Computed values

With HSE06-D3(BJ) on r2SCAN+rVV10 geometries, we obtain for an antiparallel bilayer of HfS2 sliding from AbC AcB to AbC BaC stacking (sites lettered from the bottom, anions in capitals) (remark: not checked against measurements) a Δ(V_vac,top − V_vac,bottom) of -48.7 mV and a magnitude of ΔP_2D/2 on switching (out-of-plane dipole per unit area) of 0.215 pC/m. Calculations on an antiparallel bilayer of GaSe-type AlTe on InSe sliding from AbbA BaaB to AbbA CbbC stacking (stacking written from the bottom layer up, anion sites capitalized, lattice mismatch fully accommodated by strain) with HSE06-D3(BJ) on r2SCAN+rVV10 geometries (remark: not checked against measurements) yield a Δ(V_vac,top − V_vac,bottom) of 0.2 mV and a magnitude of ΔP_2D/2 on switching (out-of-plane dipole per unit area) of 0.001 pC/m. Calculations on a bilayer of WSSe (Se-W-S from the bottom) on MoSSe (Se-Mo-S from the bottom) sliding from AbA BcB to AbA CaC stacking (stacking written from the bottom layer up, anion sites capitalized, lattice mismatch fully accommodated by strain) with HSE06-D3(BJ) on r2SCAN+rVV10 geometries (remark: not checked against measurements) yield a Δ(V_vac,top − V_vac,bottom) of 99.5 mV and a magnitude of ΔP_2D/2 on switching (out-of-plane dipole per unit area) of 0.440 pC/m. Calculations on a two-layer H-MoTe₂ slab in parallel orientation shearing from AbA-BcB to AbA-CaC stacking order (at 2 GPa vertical pressure, sites listed from the bottom up, capitals for anions) with HSE06-D3(BJ) on r2SCAN+rVV10 geometries (remark: not checked against measurements) yield a Δ(V_vac,top − V_vac,bottom) of 164.1 mV and a magnitude of ΔP_2D/2 on switching (out-of-plane dipole per unit area) of 0.727 pC/m. With LDA, we obtain for bilayer ZrSe₂ in antiparallel alignment as it slides from the AbC AcB to the AbC BaC configuration (at 1 GPa vertical pressure, sites listed from the bottom up, capitals for anions) (remark: not checked against measurements; rough, as the gap is nearly or fully closed) a Δ(V_vac,top − V_vac,bottom) of -259.3 mV, a magnitude of ΔP_2D/2 on switching (out-of-plane dipole per unit area) of 1.148 pC/m, an energy barrier to lateral sliding of the layers of 17.74 meV per unit cell, an area-normalized sliding barrier of 1.489 meV/Å² and an ideal interlayer shear strength of 351 MPa. Calculations on a bilayer of α-In2Se3-type In2S3 (fourfold side down) sliding from AbBcA BcCaB to AbBcA CaAbC stacking (stacking sequence read from the bottom up, capital letters denote anions) with r2SCAN+rVV10 (remark: not checked against measurements; rough, as the gap is nearly or fully closed; a layer's own planes slip at some shifts, so it may keep its form only by symmetry) yield a Δ(V_vac,top − V_vac,bottom) of -3.6 mV, a magnitude of ΔP_2D/2 on switching (out-of-plane dipole per unit area) of 0.016 pC/m, an interlayer binding energy (in AbBcA CaAbC stacking) of 15.98 meV/Å² and a peak interlayer shear stress (out of AbBcA CaAbC stacking) of 363 MPa. Calculations on a sliding α-In₂Se₃ vdW bilayer (outer cation planes fourfold coordinated, initial stacking AbBcA BaCcB, final stacking AbBcA CbAaC) (at 0.5 GPa vertical pressure, sites listed from the bottom up, capitals for anions) with HSE06-D3(BJ) on r2SCAN+rVV10 geometries (remark: not checked against measurements; a layer's own planes slip at some shifts, so it may keep its form only by symmetry) yield a Δ(V_vac,top − V_vac,bottom) of -35.0 mV and a magnitude of ΔP_2D/2 on switching (out-of-plane dipole per unit area) of 0.155 pC/m. With HSE06-D3(BJ) on r2SCAN+rVV10 geometries, we obtain for an antiparallel bilayer of GaS on H-MoTe2 sliding from AbA BaaB to AbA CbbC stacking (stacking written from the bottom layer up, anion sites capitalized, lattice mismatch fully accommodated by strain) (remark: not checked against measurements) a Δ(V_vac,top − V_vac,bottom) of 14.7 mV and a magnitude of ΔP_2D/2 on switching (out-of-plane dipole per unit area) of 0.065 pC/m. With HSE06-D3(BJ) on r2SCAN+rVV10 geometries, we obtain for a parallel bilayer of WSi2N4 sliding from AbBcBbA BcCaCcB to AbBcBbA CaAbAaC stacking (stacking sequence read from the bottom up, capital letters denote anions) (remark: not checked against measurements) a Δ(V_vac,top − V_vac,bottom) of -258.6 mV and a magnitude of ΔP_2D/2 on switching (out-of-plane dipole per unit area) of 1.145 pC/m. With HSE06-D3(BJ) on r2SCAN+rVV10 geometries, we obtain for bilayer SnS₂ in antiparallel alignment as it slides from the AbC AcB to the AbC BaC configuration (at 8 GPa vertical pressure, sites listed from the bottom up, capitals for anions) (remark: not checked against measurements) a Δ(V_vac,top − V_vac,bottom) of -147.7 mV and a magnitude of ΔP_2D/2 on switching (out-of-plane dipole per unit area) of 0.654 pC/m. Calculations on a parallel bilayer of GaSe-type AlS on H-MoTe2 sliding from AbA BccB to AbA CaaC stacking (sites lettered from the bottom, anions in capitals, strained to a common lattice) with HSE06-D3(BJ) on r2SCAN+rVV10 geometries (remark: not checked against measurements) yield a Δ(V_vac,top − V_vac,bottom) of 0.5 mV and a magnitude of ΔP_2D/2 on switching (out-of-plane dipole per unit area) of 0.002 pC/m. Calculations on a pair of identically oriented InSe monolayers undergoing interlayer slip from AbbA BccB to AbbA CaaC stacking (at 1 GPa vertical pressure, sites listed from the bottom up, capitals for anions) with HSE06-D3(BJ) on r2SCAN+rVV10 geometries (remark: not checked against measurements) yield a Δ(V_vac,top − V_vac,bottom) of 2.8 mV and a magnitude of ΔP_2D/2 on switching (out-of-plane dipole per unit area) of 0.012 pC/m. Calculations on a parallel bilayer of ZrSe2 on GaSe sliding from AbbA BcA to AbbA CaB stacking (sites lettered from the bottom, anions in capitals, strained to a common lattice) with HSE06-D3(BJ) on r2SCAN+rVV10 geometries (remark: not checked against measurements) yield a Δ(V_vac,top − V_vac,bottom) of 79.6 mV and a magnitude of ΔP_2D/2 on switching (out-of-plane dipole per unit area) of 0.352 pC/m. Calculations on a bilayer of MoSSe (S-Mo-Se from the bottom) sliding from AbA BcB to AbA CaC stacking (stacking sequence read from the bottom up, capital letters denote anions) with HSE06-D3(BJ) on r2SCAN+rVV10 geometries (remark: not checked against measurements) yield a Δ(V_vac,top − V_vac,bottom) of 100.5 mV and a magnitude of ΔP_2D/2 on switching (out-of-plane dipole per unit area) of 0.445 pC/m. Calculations on an antiparallel bilayer of PtSe2 on GaSe sliding from AbbA BaC to AbbA CbA stacking (stacking written from the bottom layer up, anion sites capitalized, lattice mismatch fully accommodated by strain) with HSE06-D3(BJ) on r2SCAN+rVV10 geometries (remark: not checked against measurements) yield a Δ(V_vac,top − V_vac,bottom) of -69.8 mV and a magnitude of ΔP_2D/2 on switching (out-of-plane dipole per unit area) of 0.309 pC/m. With HSE06-D3(BJ) on r2SCAN+rVV10 geometries, we obtain for bilayer SnSe₂ in antiparallel alignment as it slides from the AbC AcB to the AbC BaC configuration (with -4% biaxial strain applied, stacking notation starts at the bottom, capitals mark anions) (remark: not checked against measurements) a Δ(V_vac,top − V_vac,bottom) of -9.9 mV and a magnitude of ΔP_2D/2 on switching (out-of-plane dipole per unit area) of 0.044 pC/m. Calculations on monolayer HfSe₂ sliding on monolayer ZrSe₂ from the antiparallel AbC AcB to the antiparallel AbC BaC configuration (stacking written from the bottom layer up, anion sites capitalized, lattice mismatch fully accommodated by strain) with HSE06-D3(BJ) on r2SCAN+rVV10 geometries (remark: not checked against measurements) yield a Δ(V_vac,top − V_vac,bottom) of -108.3 mV and a magnitude of ΔP_2D/2 on switching (out-of-plane dipole per unit area) of 0.479 pC/m. Calculations on a parallel bilayer of boron phosphide on MoS2 sliding from AbA Bc to AbA Ca stacking (sites lettered from the bottom, anions in capitals, strained to a common lattice) with r2SCAN+rVV10 (remark: not checked against measurements; only one of the two stackings is stable, so it can't switch) yield a Δ(V_vac,top − V_vac,bottom) of -23.2 mV and a magnitude of ΔP_2D/2 on switching (out-of-plane dipole per unit area) of 0.103 pC/m. Calculations on an antiparallel bilayer of HfS2 on H-MoTe2 sliding from AbA BaC to AbA CbA stacking (stacking written from the bottom layer up, anion sites capitalized, lattice mismatch fully accommodated by strain) with HSE06-D3(BJ) on r2SCAN+rVV10 geometries (remark: not checked against measurements) yield a Δ(V_vac,top − V_vac,bottom) of -55.2 mV and a magnitude of ΔP_2D/2 on switching (out-of-plane dipole per unit area) of 0.244 pC/m. Calculations on a parallel bilayer of MoSe2 sliding from AbA BcB to AbA CaC stacking (at -1% biaxial strain, sites lettered from the bottom, anions in capitals) with HSE06-D3(BJ) on r2SCAN+rVV10 geometries (remark: not checked against measurements) yield a Δ(V_vac,top − V_vac,bottom) of 87.5 mV and a magnitude of ΔP_2D/2 on switching (out-of-plane dipole per unit area) of 0.388 pC/m. With HSE06-D3(BJ) on r2SCAN+rVV10 geometries, we obtain for a bilayer of WSSe (Se-W-S from the bottom) on WSe2 sliding from AbA BcB to AbA CaC stacking (sites lettered from the bottom, anions in capitals, strained to a common lattice) (remark: not checked against measurements) a Δ(V_vac,top − V_vac,bottom) of 76.7 mV and a magnitude of ΔP_2D/2 on switching (out-of-plane dipole per unit area) of 0.340 pC/m. With HSE06-D3(BJ) on r2SCAN+rVV10 geometries, we obtain for an antiparallel bilayer of CdI2-type PbCl2 on InSe sliding from AbbA BaC to AbbA CbA stacking (stacking written from the bottom layer up, anion sites capitalized, lattice mismatch fully accommodated by strain) (remark: not checked against measurements) a Δ(V_vac,top − V_vac,bottom) of 34.2 mV and a magnitude of ΔP_2D/2 on switching (out-of-plane dipole per unit area) of 0.151 pC/m. Calculations on a bilayer of H-WSTe (Te-W-S from the bottom) on WSe2 sliding from AbA BcB to AbA CaC stacking (stacking written from the bottom layer up, anion sites capitalized, lattice mismatch fully accommodated by strain) with HSE06-D3(BJ) on r2SCAN+rVV10 geometries (remark: not checked against measurements) yield a Δ(V_vac,top − V_vac,bottom) of 63.5 mV and a magnitude of ΔP_2D/2 on switching (out-of-plane dipole per unit area) of 0.281 pC/m. With HSE06-D3(BJ) on r2SCAN+rVV10 geometries, we obtain for bilayer PtS₂ in antiparallel alignment as it slides from the AbC AcB to the AbC BaC configuration (with +4% biaxial strain applied, stacking notation starts at the bottom, capitals mark anions) (remark: not checked against measurements) a Δ(V_vac,top − V_vac,bottom) of -194.9 mV and a magnitude of ΔP_2D/2 on switching (out-of-plane dipole per unit area) of 0.863 pC/m.